Computed values

At the r2SCAN level, the (0 1 0) facet of Ce1 Pt1 in Cmcm (outermost layer Ce, subsurface Pt) shows a Δz of surface Ce (positive away from the slab center) of -0.04 angstrom.
At the r²SCAN+rVV10 level, Ce1 Cl2 Se2 in C2/m shows an exfoliation energy normalised by in-plane area of 14.2 meV/Å², a per-atom exfoliation energy of 64 meV/atom, a monolayer ionization potential of 6.23 eV and a χ (monolayer) of 5.55 eV.
At the r2SCAN level, the (110) surface of Ba4CaB3N6 in Im-3m (ending in Ba2CaBN2 over 2 N and, on the other side, ending in 2 N over Ba2B2) shows an average surface energy of 0.44 J m-2 and a half the trace of the mean surface stress tensor (tensile positive) of 0.2 N/m.
At the r2SCAN level, the (1 0 -1) facet of Al1 Ga3 N4 in Cm (outermost layer Ga2N2, subsurface GaAlN2, from the bulk band edges) shows an ionization potential (IP) of 6.0 eV.
According to HSE06, molybdenum hopping between interstitial positions in zinc-blende ZnS (q = +3, unpaired electrons: 3) (remark: this method missed its lab check) has an activation energy for 3D migration of 1.40 eV.
According to HSE06, a chemically disordered alloy of Y0.125Sc0.875AlO3 in Pnma has an Eg to the CB edge at the BZ-boundary k-point (0, 0.5, 0.5) of 6.60 eV, an energy gap Eg from the VBM to the CB valley at k ≈ (0, 0, 0.27) of 6.67 eV, an energy gap Eg from the VBM to the CB valley at k ≈ (0, 0.43, 0) of 6.69 eV, an Eg to the CB edge at the BZ-boundary k-point (0.5, 0, 0) of 6.74 eV, an energy gap Eg from the VBM to the CB valley at k ≈ (0.33, 0, 0) of 6.75 eV and an energy gap Eg from the VBM to the CB valley at k ≈ (0, 0, 0.13) of 6.81 eV.
According to r²SCAN+rVV10 with HSE06 band edges, a cadmium-on-zinc antisite defect (CdZn) in Cd1 Te2 Zn1 in I-42d (under the most favorable growth conditions for the defect) has a formation energy with the Fermi level at midgap of 0.07 eV.
At the r²SCAN with HSE06 band edges level, a substitutional barium impurity at the cesium site (BaCs) in C2 Cs1 O6 Sm1 in C2/c (remark: further charges may be stable) shows an unpaired electron count at charge +1 of 0.00 and an unpaired electron count at charge 0 of 1.
According to r²SCAN+rVV10 with HSE06 band edges, Br on Te's site in InGa2Te3 in C2/m (site 4i at 0.47 0 0.68) has a PL band width W(300 K) for electron capture by the 0 state of 0.36 eV.
At the r²SCAN+rVV10 level, copper dissolved at low concentration in NiAs-type ScTe (remark: it replaces Te) shows an enthalpy of dissolution per solute atom at saturation of 0.86 eV and a volume change of -5.8 Å³ per solute atom.
According to r²SCAN+rVV10, the (10-11) facet of Ba1 In2 P2 in P6_3/mmc (outermost layer a half layer of BaIn2, subsurface In) has a mean in-plane tensile surface stress of 0.1 N/m.
According to r²SCAN+U, the (010) surface of Y2CoRuO6 in P21/c (ending in half a plane of O over half a plane of O and Y) has a surface formation energy of 1.7 J m-2.
According to r2SCAN, a complex of the silicon vacancy and the hydrogen interstitial (V(Si)–H(i)) in α-quartz SiO2 (remark: v_Si(-3) may not be converged) has a binding energy (V(Si)′′′ + H(i)^{•} -> (V(Si)-H(i))′′, energy released on pairing) of 5.47 eV.
According to r2SCAN, the (1 0 1) facet of Cu1 F1 S1 Sr1 in P4/nmm (outermost layer Sr, subsurface CuF, from the bulk band edges) has an ionization potential (IP) of 2.4 eV.
According to r2SCAN, the (010) surface of K3AuSn4 in Pmmn (ending in K over Sn, from the bulk band edges) (remark: The ionisation energy lies outside the usual range, so it may be wrong) has an electron affinity of 1.1 eV.
According to HSE06, a complex of a substitutional copper impurity at the zinc site and a substitutional gallium impurity at the zinc site (CuZn–GaZn) in O1 Zn1 (remark: shallow levels aren't counted) has a highest stable charge state q_max of 1 e and a q_min (most negative stable charge) of 0 e.
According to r²SCAN with HSE06 band edges, Ni on Zn's site in HgZnS2 in P-4m2 (remark: further charges may be stable) has a PL band width W(300 K) for electron capture by the +1 state of 0.40 eV.
At the r2SCAN level, the (001) surface of Hf2AlGe3 in Amm2 (ending in Ge over Hf) shows a workfunction of 4.2 eV.
According to r²SCAN with HSE06 band edges, a substitutional cobalt impurity at the zinc site (CoZn) in As1 F1 Sr1 Zn1 in P4/nmm has an emission FWHM at 300 K for hole capture in charge state -1 of 0.29 eV.
According to HSE06, Nb on Ti's site next to Y on Ti's site in anatase TiO2 in I41/amd (remark: the host may rearrange around Nb_Ti–Y_Ti(+2); the host may rearrange around Y_Ti(+1)) has a binding energy (Nb(Ti)^{•} + Y(Ti)^{•} -> (Nb(Ti)-Y(Ti))^{••}, energy released on pairing) of -0.06 eV.
According to DD-RSH-CAM, a substitutional chlorine impurity at the oxygen site (ClO) in Ba1 Ga4 O7 in Pmn2_1 (crystallographic site 4b, atomic coordinates (0.13, 0.72, 0.86)) has a (+1/−1) defect level above the top of the valence band of 6.10 eV and a (+1/−1) defect level below the bottom of the conduction band of 0.39 eV.
At the r²SCAN with HSE06 band edges level, a substitutional nitrogen impurity at the oxygen site (NO) in Ba2 Ga1 Nb1 O6 in Fm-3m shows an unpaired electron count at charge +1 of 2, an unpaired electron count at charge 0 of 1 and an unpaired electron count at charge -1 of 0.00.
At the r2SCAN level, the (0 1 0) facet of Ca1 P1 Pt1 in Pmc2_1 (outermost layer P, subsurface Ca) shows a surface formation energy of 1.4 J m-2.
At the r²SCAN with HSE06 band edges level, a substitutional magnesium impurity at the copper site (MgCu) in wurtzite-stannite Cu2HgSiS4 (under the most favorable growth conditions for the defect) (remark: further charges may be stable) shows an energy of formation for net charge +1 with the electron chemical potential at the VBM of -0.13 eV, an energy of formation for net charge 0 with the electron chemical potential at the VBM of 1.49 eV and an energy of formation for net charge -1 with the electron chemical potential at the VBM of 3.21 eV.
According to HSE06, the (0 1 0) facet of C4H7InO5 in Cmcm (outermost layer 2 H (out of C2H2), subsurface 2 C (out of C2H2), 4 H, H, 2 C, 4 O, O, 2 H (out of C2H2), 2 In, 2 C (out of C2H2) and 4 H, from the bulk band edges) has an electron affinity of 0.5 eV.
At the r²SCAN+rVV10 level, strontium dissolved at low concentration in Bi8 Se9 in R-3m (remark: it replaces Bi; with a chemical potential of 0.0 eV for the replaced atom) shows a heat of solution with respect to the pure elemental solute of -3.81 eV.
At the HSE06 level, a complex of a substitutional fluorine impurity at the oxygen site and the hafnium vacancy (FO–VHf) in m-HfO2 (remark: the host may rearrange around F_O–v_Hf(+1)) shows a net spin moment at charge +1 of 2 μB.
At the r²SCAN with HSE06 band edges level, interstitial O in YVO4 in Cmcm shows a (+2/+1) defect level above the top of the valence band of 0.74 eV, a (+2/+1) defect level below the bottom of the conduction band of 4.13 eV, a (+1/0) defect level above the top of the valence band of 1.55 eV, a (+1/0) defect level below the bottom of the conduction band of 3.32 eV, a (0/−1) defect level above the top of the valence band of 2.84 eV and a (0/−1) defect level below the bottom of the conduction band of 2.04 eV.
At the r²SCAN with HSE06 band edges level, a hafnium-on-copper antisite defect (HfCu) in Cu2 Hf1 S1 Te2 in C2/m (Wyckoff position 4i (0.05, 0, 0.14), at the chemical potential limit that most favours the defect) (remark: further charges may be stable) shows an energy of formation for net charge +3 with the electron chemical potential at the VBM of 2.62 eV, an energy of formation for net charge +2 with the electron chemical potential at the VBM of 2.33 eV, an energy of formation for net charge +1 with the electron chemical potential at the VBM of 2.49 eV and an energy of formation for net charge 0 with the electron chemical potential at the VBM of 2.86 eV.
At the r2SCAN level, the (0 0 1) facet of Cu4 Se4 Ti1 in I-42m (outermost layer a half layer of Cu, subsurface 2 Se, from the bulk band edges) shows an electron affinity of 2.8 eV.
At the r2SCAN level, the (0 0 1) facet of As1 Cu3 S1 Se3 in Cm (outermost layer a half layer of Se, subsurface 2 Cu) shows a workfunction of 5.1 eV.
At the r2SCAN level, a dilute Sc solute in θ-CuAl2 in I4/mcm (remark: it replaces Al; with a chemical potential of 0.0 eV for the replaced atom) shows a heat of solution with respect to the pure elemental solute of -0.95 eV.